Formula, Symmetry, Method, Maximum sphere-projected spin moment [μ_B]
FePd2Au2, I4/mmm, r²SCAN, 3.42